DFT results

crystal & symmetry & system & observed & functional & remark & result \\
\hline
Au$_{2}$Cu$_{2}$InSb & I4mm & - & - & MACE-MPA-0 (machine-learned potential) & - & mean atomic volume 18.9 Å^3/atom \\
Li$_{2}$AgF$_{4}$ & Cmmm & - & - & DFT-PBE & - & a 6.180 angstrom; lattice parameter b 8.674 angstrom; lattice parameter c 3.306 angstrom; crystallographic density D$_{x}$ 3.706 g/cm^3; average nearest-neighbor distance 1.927 angstrom \\
CuAu-type CuInTe$_{2}$ & - & - & - & DFT-PBE & without LO-TO splitting & highest-frequency Γ mode without LO–TO splitting 169 cm-1 \\
WMoN2 & P-3m1 & - & - & PET-MAD-S 1.6 (machine-learned potential) & doubtful: the cells may differ in a second way, such as a distortion that only some of them made, so their differences needn't come from the stated change & mean atomic volume 10.0 Å^3/atom \\
RuNiGe$_{2}$ & Pmn2$_{1}$ & - & - & DFT-r2SCAN & - & a 3.165 angstrom; lattice parameter b 5.593 angstrom; lattice parameter c 6.371 angstrom; crystallographic density D$_{x}$ 8.982 g/cm^3; average nearest-neighbor distance 2.405 angstrom; shortest Ni–neighbor distance in the first coordination shell 2.418 angstrom \\
WPBi & Pmn2$_{1}$ & - & - & DFT-PBEsol & - & near-Fermi-level density of states (DOS, window half-width ≈ 0.2 eV) 0.557 states/eV per atom \\
YLuO$_{3}$ & P3m1 & - & - & revTPSS & - & m$_{e}$* 0.44 m0 \\
MgZn2S3 & P3m1 & - & - & PBEsol+D3 & - & mean atomic volume 19.8 Å^3/atom \\
ZrSi$_{2}$O$_{6}$ & C222 & - & - & DFT-PBE & - & ΔE$_{f}$ -2.95 eV/atom \\
IrNi3Ge2Si2 & Pm & - & - & DFT-PBE & - & near-Fermi-level density of states (DOS, window half-width ≈ 0.2 eV) 0.287 states/eV per atom \\
ZrTi$_{2}$N$_{2}$O & I4mm & (100) plane strained biaxially by +1.5% & - & DFT-PBE & - & near-Fermi-level density of states (DOS, window half-width ≈ 0.2 eV) 0.526 states/eV per atom \\
WMo$_{3}$S$_{8}$ & Imm2 & - & - & MACE-MPA-0+D3(BJ) (machine-learned potential) & - & incompressibility 74 GPa \\
TaWCo & P3m1 & - & - & PET-OMat-S (machine-learned potential) & - & ΔE$_{f}$ 0.28 eV/atom \\
rutile SnO$_{2}$ & - & - & band gap 3.7 eV (rutile) & HSE06@PBE & - & theoretical direct gap E$_{g}$,dir 3.008 eV \\
elpasolite Cs2LiYCl6 & Fm-3m & +2% uniaxial strain along [110] & - & optB88-vdW & - & m$_{e}$* 1.49 m0 \\
Ba$_{2}$ZrPbO$_{6}$ & P4/mmm & - & - & DFT-PBE & - & mean atomic volume 15.7 Å^3/atom \\
wurtzite GaSb & P6$_{3}$mc & (0001) plane strained biaxially by +3.6% & - & DFT-PBEsol & - & energy relative to the unstrained structure 23.46 meV atom⁻¹; mean in-plane stress (negative in compression) 3.603 GPa \\
In3GaSe3S & - & sheet & - & MS2 & doubtful & ionization energy 6.14 eV \\
BiRuO$_{3}$ & R3c & uniaxial strain ∥ [0001]: +2.4% & - & TPSS & - & near-Fermi-level density of states (DOS, window half-width ≈ 0.2 eV) 0.672 states/eV per atom \\
NiAgCu$_{4}$ & R$\bar{3}$m & - & - & MACE-MPA-0 (machine-learned potential) & - & elastic constant C$_{11}$ 61.40 GPa; elastic constant C$_{12}$ 87.36 GPa; elastic constant C$_{13}$ 81.04 GPa; elastic constant C$_{33}$ 127.2 GPa; elastic constant C$_{44}$ 49.57 GPa \\
MgCd2S3 & P63mc & - & - & DFT-PBE & - & a 4.149 angstrom; lattice parameter c 20.18 angstrom; crystallographic density D$_{x}$ 3.811 g/cm^3; average nearest-neighbor distance 2.516 angstrom; shortest S–neighbor distance in the first coordination shell 2.468 angstrom; longest S–neighbour distance in the first coordination sphere 2.571 angstrom \\
BiFe$_{2}$AlO$_{6}$ & R3 & under biaxial strain of -4.5% in the (0001) plane, other dimensions fixed & - & DFT-PBE & - & average nearest-neighbor distance 1.928 angstrom; shortest Al–neighbor distance in the first coordination shell 1.894 angstrom; longest Al–neighbour distance in the first coordination sphere 1.918 angstrom \\
ScBiO$_{2}$S & I4mm & with the lattice vectors of ScBiO$_{2}$Se & - & MACE-MPA-0 (machine-learned potential) & - & minimum optical phonon frequency ω$_{min}$ at the Γ point (imaginary modes negative) -74.03 cm-1 \\
PtNi$_{3}$Si$_{4}$ & R3 & - & - & MACE-MPA-0 (machine-learned potential) & - & mean atomic volume 12.1 Å^3/atom \\
Sr$_{2}$H$_{2}$ClBr & P4mm & - & - & DFT-PBEsol & - & elastic constant C$_{13}$ 30.34 GPa; elastic constant C$_{33}$ 47.43 GPa; elastic constant C$_{44}$ 25.93 GPa \\
Cs$_{2}$BrI & P4/mmm & (001) plane strained biaxially by -1.5% & - & MACE-MPA-0 (machine-learned potential) & - & energy relative to the unstrained structure 1.664 meV atom⁻¹; mean in-plane stress (negative in compression) -0.394 GPa \\
Sr$_{2}$MnCoO$_{6}$ & P4/mmm & (110) plane strained biaxially by -1.5% & - & DFT-PBE & - & near-Fermi-level density of states (DOS, window half-width ≈ 0.2 eV) 0.589 states/eV per atom; spin polarization around the Fermi energy 5.04 %; highest spin moment of any atom 2.302 Bohr magnetons; energy relative to the unstrained structure 4.921 meV atom⁻¹; mean in-plane stress (negative in compression) -4.849 GPa \\
rhombohedral perovskite BiAlO$_{3}$ & - & (0001) plane strained biaxially by -3% & - & DFT-PBEsol & - & mean atomic volume 10.6 Å^3/atom \\
MnFeCo$_{6}$ & P4/mmm & - & - & DFT-PBE & - & mean atomic volume 11.0 Å^3/atom \\
CdHfMoO$_{6}$ & P312 & - & - & PET-MAD-S 1.6 (machine-learned potential) & - & mean atomic volume 12.7 Å^3/atom \\
willemite-II Si$_{3}$N$_{4}$ & - & at a pressure of 6 GPa & Si3N4 (γ, spinel, Fd-3m) at ambient pressure: band gap 5.05 eV & PBE0@PBE & - & theoretical direct gap E$_{g}$,dir 6.516 eV \\
AuCuSn$_{2}$ & P$\bar{3}$m1 & uniaxial strain ∥ [1$\bar{1}$00]: +1.5% & - & DFT-PBE & - & ⟨ε$_{⊥}$⟩ -0.596 % \\